DFT-PBEsol run on Sc3NbCo4 (No. 123) finished: average volume per atom = 14.5 Å³ per atom